Simulation summary

| crystal | system | functional | remark | result |
|---|---|---|---|---|
| clean Ru(0001) | reaction HfCp(NMe2)3 → C11H22HfN3* + H* (by C-H scission; HfCp(NMe2)3 = (cyclopentadienyl)tris(dimethylamido)hafnium) at a full inhibitor layer of butanal (bound by butanal → C4H7O* + ½ H2; 3.8 per nm²), cell footprint 1.57 nm², gas pressure set to 10 Pa | transition-state theory on r²SCAN+rVV10 | not checked against measurements; a product has no bond to the surface, and might desorb; an unconfirmed saddle; assumes that the H is carried off; with estimated vibrations | lg(r_net / s⁻¹) per site, competing pathways excluded, T = 150 °C -10.1; lg(r_net / s⁻¹) per site, competing pathways excluded, T = 250 °C -9.5; lg(r_net / s⁻¹) per site, competing pathways excluded, T = 350 °C -9.1 |
| low-density amorphous InGaZnO4 (5.53 g/cm³) | O atom (neighbours Zn at 1.91 Å (which has 3 O), Ga at 1.93 Å (4 O), Zn at 2.12 Å (4 O), In at 2.26 Å (5 O); 2.48 Å from the defect) at an O vacancy (charge +2; the missing O was bonded to 2 In and 1 Zn; nearest metals In at 2.2 Å, In at 2.4 Å, Zn at 2.6 Å, Zn at 3.7 Å and Zn at 3.7 Å) | r2SCAN | not checked against measurements; a learned potential made the glass; without the cell's charged background, about 0.2 eV higher per unit of positive charge; with the core hole its sign may differ | O 1s binding energy shift in the initial-state approximation, relative to the O mean in the pristine film 0.86 eV; O 1s BE shift (initial state only, same atom, defective minus pristine) 0.78 eV |
| amorphous Ga-Zn-O with Ga:Zn = 1:2 | O atom (neighbours Zn at 1.87 Å (which has 4 O), Zn at 1.89 Å (4 O), Zn at 2.01 Å (3 O), Zn at 2.16 Å (4 O); 2.58 Å from the defect) at an O vacancy holding one H (charge -1; as H on metal; the missing O was bonded to 2 Ga and 1 Zn; nearest metals Ga at 1.6 Å, Ga at 1.7 Å, Zn at 2.1 Å, Zn at 2.6 Å and Zn at 3.5 Å) | r²SCAN ΔSCF | not checked against measurements; a learned potential made the glass; metals trap two of the electrons, and in HSE06 such forms are almost never as stable as charge +1; without the cell's charged background, about 0.2 eV higher per unit of positive charge | ΔBE(O 1s) relative to the O mean in the defect-free film -0.45 eV |
| c-In2O3 | osmium atom occupying an indium lattice site, minimum-energy configuration at every charge state | HSE06 | not checked against measurements | (2+/+) thermodynamic transition level above the valence band edge 2.12 eV; pressure coefficient of ε(+2/+1) − E_V -11 meV/GPa; pressure coefficient of the depth of the (+2/+1) charge transition level below the conduction band edge 48 meV/GPa |
| Si3N4 on polar Al0.25Ga0.75N surfaces | N atom (bonded to 2 Si at 1.72 Å and 1 Ga at 1.89 Å; 4.9 Å from the defect's centre; 1.1 Å into the amorphous Si3N4 from the interface at the metal face (0001) of Al0.25Ga0.75N) at interstitial H (charge -1; 4.9 Å into the amorphous Si3N4 from the interface at the metal face (0001) of Al0.25Ga0.75N) in a stack | HSE06 | one small model of the interface | ground-state N partial charge from intrinsic atomic orbitals -1.07 e |
| otherwise H-terminated Ge(110) | band of the Ge-H stretch of GeH bonded to three Ge (one mode per cell) at the reacting site before the step GeH4(g) → GeH3* + H* (at two bonded surface atoms (bare Ge and bare Ge)), in-plane cell area of 1.4 nm² | PBEsol | - | mean internuclear distance r of the bonds taking part in the stretch 1.558 Å |
| Al-doped antipolar orthorhombic Pbca HfO2 with 6.25% Al on the cation sites and 1.56% charge-compensating O vacancies on the O sites | +3% biaxial strain relative to the polar phase's (111) plane, lowest-energy orientation for this phase, one Hf30Al2O63 SQS cell | HSE06 on r²SCAN+rVV10 geometries | not checked against measurements | ΔE relative to the m-phase film 49.4 meV per formula unit |
| a-SiO2 (4.1 OH/nm²) bearing O-MoOCl3* from O-H* + MoOCl4 → O-MoOCl3* + HCl | reaction MoOCl3* + H2 → MoHOCl2* + HCl, cell footprint 1.45 nm², gas pressure set to 10 Pa | transition-state theory on r²SCAN+rVV10 | not checked against measurements; one patch of a glass that a learned potential made; the slab has a lower form | lg(r_net / s⁻¹) per site, competing pathways excluded, T = 150 °C -12.7; lg(r_net / s⁻¹) per site, competing pathways excluded, T = 250 °C -9.8; lg(r_net / s⁻¹) per site, competing pathways excluded, T = 350 °C -7.8; lg(r_net / s⁻¹) per site, competing pathways excluded, T = 450 °C -6.3 |
| Si0.5Ge0.5(100), with OH on each dimer's Si and H on its Ge, on alternate sides of the row | band of the O-H stretch of OH bonded to Si (4 modes per cell), in-plane cell area of 1.2 nm² | PBEsol | one random arrangement of the alloy | mean internuclear distance r of the bonds taking part in the stretch 0.973 Å |
| m-HfO2 (-111) slab in vacuum (P21/c, 6 cation layers) | 2 substitutional Dy (Hf site, central layers) and 1 V_O per 44 Å² supercell, clean slab | LDA on r²SCAN+rVV10 geometries | not checked against measurements | solution energy (taking up bixbyite Dy2O3 and giving off monoclinic HfO2) 0.708 eV per Dy; unsigned change in vacuum-level step relative to the undoped film 0.46 eV |
| TaH2* → TaH* + H* on the N-terminated ε-TaN(10-11) surface | - | harmonic transition-state theory on RPBE//rev-vdW-DF2 | no saddle, as the path falls straight to the products | log10 k_f(200 °C) in s⁻¹ 7.4; log10 k_f(300 °C) in s⁻¹ 8.3; log10 k_f(400 °C) in s⁻¹ 9.0; log10 of the site-normalized backward rate constant in s⁻¹ at unit coverages, 300 °C 8.9 |
| Si3Ge (space group P-4m2) in which Sb replaces 0.694% of the Si atoms (2.5×10²⁰ cm⁻³) | ordered alloy, periodic array of neutral dopants, site beside 2 Si and 2 Ge, at the undoped r2SCAN lattice, site symmetry mm2, no spin-orbit coupling | LAK on r²SCAN geometries | the same calculation in HSE06 missed its lab check; another form is close in energy, and other methods may prefer it; the sampled k-points may miss some valleys | m*_e,opt of the undoped host at matched carrier density with jellium compensation 0.450 m_0; unscreened plasma frequency of the undoped host with the same number of electrons in a jellium background 0.877 eV |
| a-Si3N4 with 4.3 NH2/nm² and 4.3 NH/nm² | reaction N-H* + Ru(PhEt)(Et-chd) → N-Ru(Et-chd)(PhEt·H)* (Ru(PhEt)(Et-chd) = (1-ethyl-1,4-cyclohexadiene)(ethylbenzene)ruthenium) at a full inhibitor layer of butanal (bound by butanal → C4H8O*; 0.9 per nm²), cell footprint 1.16 nm², gas pressure set to 10 Pa | transition-state theory on HSE06-D3(BJ)//r²SCAN+rVV10 | not checked against measurements; an unconfirmed saddle; its edge-sharing tetrahedra may be unusually reactive; one patch of a glass that a learned potential made; the product can fall back, so it assumes a further step that takes 1 s; the slab has a lower form; with estimated vibrations | lg(r_net / s⁻¹) per site, competing pathways excluded, T = 150 °C -17.2; lg(r_net / s⁻¹) per site, competing pathways excluded, T = 250 °C -16.9; lg(r_net / s⁻¹) per site, competing pathways excluded, T = 350 °C -16.7 |
| wurtzite Al0.67Sc0.33N with Mg on 4.17% of the cation sites and O on 4.17% of the anion sites | stress-free, one quasi-random Al30Sc16Mg2N46O2 cell | r2SCAN | - | piezoelectrically stiffened longitudinal sound velocity along the c axis 8.65 km s⁻¹ |
| F in place of one Mo atom 4.0 Å below the stepped Mo(321) surface | F relaxes off the site | BEEF-vdW on rescaled rev-vdW-DF2 geometries | the same calculation in rev-vdW-DF2 missed its lab check on pure metals | E_sub (F from HF(g) − ½H2(g), Mo to Mo(s)) 3.82 eV |
| activated complex of the gas-phase reaction in which Si2H6 silylates GeH4 to yield GeH3SiH3 and SiH4 | reaction path with spin multiplicity 1 | ωB97X-D3(BJ) | - | bond-breaking Ge···H distance 1.71 Å; Ge–H Mayer BO (bond being broken) 0.40; d(Si–Si) of the breaking bond 2.62 Å; breaking-bond Si-Si bond order (Mayer) 0.55; interatomic distance R(Ge-Si) of the incipient bond 2.76 Å; Ge–Si Mayer bond order (forming bond) 0.40 |